When Cd₄HgZnS₆ [P3m1] is calculated with Stillinger-Weber (force field), the bulk modulus is 69 GPa.

When LuRhF₆ [R3̄] is calculated with DFT (PBEsol), the bulk modulus is 13 GPa.

We ran vdW-DF-cx on LaAu₂Zn₂ [I4/mmm] and found that its bulk modulus is 94 GPa.

When MgPdCuGe [F-43m] is calculated with GAM, the bulk modulus is 86 GPa.

When VMnIn [I4mm] is calculated with DFT (PBEsol), the bulk modulus is 168 GPa.

When ZrPdAuZn [F4̄3m] is calculated with MACE-MPA-0 (machine-learned potential), the bulk modulus is 123 GPa.

We ran BEEF-vdW on CsK₃AuCl₃ [Pm3̄m] and found that its bulk modulus is 13 GPa.

When GaBNAs [P6̄m2] is calculated with rev-vdW-DF2, the bulk modulus is 68 GPa.

When Zr₃Mo₃C₄ [C2] is calculated with DFT (PBEsol), the bulk modulus is 244 GPa.

We ran hybrid DFT (HSE06) on Cu₂GaZn₃ [P4̄m2] and found that its bulk modulus is 76 GPa.

We ran PET-OMAD-S (machine-learned potential) on Mg₂Zn₄Se₃Te₃ [P3m1] and found that its bulk modulus is 49 GPa.

When CaLaPdCu [F-43m] is calculated with MACE-MPA-0 (machine-learned potential), the bulk modulus is 51 GPa.

When Ta₂NbC₃ [P4/nmm] is calculated with PET-OMat-S (machine-learned potential), the bulk modulus is 306 GPa.

We ran DFT (PBEsol) on InB₃As₂Sb₂ [C2] and found that its bulk modulus is 92 GPa.

We ran MACE-MPA-0 (machine-learned potential) on MoNi₅ [Cmmm] and found that its bulk modulus is 204 GPa.

We ran MACE-MPA-0 (machine-learned potential) on ZnTiTa [P4/nmm] and found that its bulk modulus is 108 GPa.

When MgBe3Se4 [P-43m] is calculated with DFT (PBEsol), the bulk modulus is 69 GPa.

We ran DFT (PBEsol) on CdZn4SSe4 [I-4m2] and found that its bulk modulus is 65 GPa.

When W₃MoN₄ [Pm] is calculated with PET-MAD-S 1.6 (machine-learned potential), the bulk modulus is 256 GPa.

When Cs₂AuInH₆ [Cm] is calculated with DFT (r2SCAN), the bulk modulus is 9 GPa.

We ran PET-OMat-S (machine-learned potential) on ScPSe [I4/mmm] and found that its bulk modulus is 79 GPa.

When Mo₅PtAl₂ [P4̄m2] is calculated with EAM (force field), the bulk modulus is 205 GPa.

When RuNiCu [P4mm] is calculated with DFT (PBEsol), the bulk modulus is 237 GPa.

When AuCdCuZn [F4̄3m] is calculated with DFT (PBEsol), the bulk modulus is 127 GPa.